First-principles data

According to HSE06 + transition-state theory with a kT/h prefactor, V_N near the Al2O3/GaN(0001) interface (4.1 Å into the GaN from interface 1, the Ga face, (0001), of GaN against Al2O3, total charge +1, reaction: the N vacancy + H2 → 2 H on its cations) (remark: one path at one site in one model; the H2 is bound to the site; not checked against measurements) has a log10 of the ZPE-corrected reverse rate constant in s⁻¹ at 125 °C of -11.4 and a log10 of the ZPE-corrected reverse rate constant in s⁻¹ at 400 °C of -1.3.
At the HSE06 + transition-state theory with a kT/h prefactor level, vacant O site near the boundary between non-crystalline HfO2 and non-crystalline InGa3Zn2O8 (2.6 Å into the amorphous InGa3Zn2O8 from interface 2, total charge +1, reaction: H in the O vacancy → the vacancy + H on a nearby anion) (remark: one path at one site in one model; the products have a lower arrangement; not checked against measurements) shows a log10 of the ZPE-corrected reverse rate constant in s⁻¹ at 125 °C of 9.6 and a log10 of the ZPE-corrected reverse rate constant in s⁻¹ at 400 °C of 11.2.
According to HISS + transition-state theory with a kT/h prefactor, oxygen vacancy near the a-SiO2/a-InGaZnO4 interface (model 2) (1.8 Å into the amorphous SiO2 from interface 1, total charge 0, reaction: Si-Si + HF → Si-F + H-Si) (remark: one path at one site in one model; may include a change elsewhere in the stack; not checked against measurements) has a log10 of the ZPE-corrected reverse rate constant in s⁻¹ at 125 °C of -40.2 and a log10 of the ZPE-corrected reverse rate constant in s⁻¹ at 400 °C of -18.3.
According to r2SCAN + transition-state theory with a kT/h prefactor, an O vacancy near the interface of Al2O3 on Al0.25Ga0.75N(0001) (1.1 Å into the amorphous Al2O3 from interface 2, the N face, (000-1), of Al0.25Ga0.75N against Al2O3, total charge +1, reaction: H in the O vacancy → the vacancy + H on a nearby anion) (remark: one path at one site in one model; the products have a lower arrangement; not checked against measurements) has a log10 of the ZPE-corrected reverse rate constant in s⁻¹ at 125 °C of 6.0 and a log10 of the ZPE-corrected reverse rate constant in s⁻¹ at 400 °C of 9.1.
According to r2SCAN+rVV10 + transition-state theory with a kT/h prefactor, a Si dangling bond (backed by two O and one Si) near the interface of SiO2 on Si0.75Ge0.25(110) strained to Si (1.4 Å into the amorphous SiO2 from interface 1, total charge 0, reaction: Si• + H2O → Si-OH + H) (remark: one path at one site in one model; the released atom ends up bonded, not free; an end point may not be fully relaxed; more than one step, with one saddle converged; not checked against measurements) has a log10 of the ZPE-corrected reverse rate constant in s⁻¹ at 125 °C of 0.2 and a log10 of the ZPE-corrected reverse rate constant in s⁻¹ at 400 °C of 5.6.
At the HISS + transition-state theory with a kT/h prefactor level, an interface-adjacent O vacancy for o-Hf0.5Zr0.5O2(100) on a-SiO2 (1.8 Å into the amorphous SiO2 from interface 1, total charge 0, reaction: Si-Si + H2 → Si-H + H-Si) (remark: one path at one site in one model; may include a change elsewhere in the stack; the products have a lower arrangement; not checked against measurements) shows a log10 of the ZPE-corrected reverse rate constant in s⁻¹ at 125 °C of -14.9 and a log10 of the ZPE-corrected reverse rate constant in s⁻¹ at 400 °C of -3.3.
According to HSE06 + transition-state theory with a kT/h prefactor, the oxygen vacancy near the interface between a HfO2/SiO2 stack and Si0.75Ge0.25(001) strained to the silicon lattice (0.7 Å into the amorphous SiO2 from interface 1, the upper (001) face of Si0.75Ge0.25 against SiO2, total charge 0, reaction: Si-Si + H2 → Si-H + H-Si) (remark: one path at one site in one model; not checked against measurements) has a log10 of the ZPE-corrected reverse rate constant in s⁻¹ at 125 °C of -15.9 and a log10 of the ZPE-corrected reverse rate constant in s⁻¹ at 400 °C of -3.9.
At the RPBE + transition-state theory with a kT/h prefactor level, a near-interface Si dangling bond with three O neighbours in SiO2/Si(001) (model 3) (3.6 Å into the amorphous SiO2 from interface 2, total charge 0, reaction: Si• + NH3 → Si-NH2 + H) (remark: one path at one site in one model; the bonds that change differ from those named; the products have a lower arrangement; not checked against measurements) shows a log10 of the ZPE-corrected reverse rate constant in s⁻¹ at 125 °C of 10.6 and a log10 of the ZPE-corrected reverse rate constant in s⁻¹ at 400 °C of 11.8.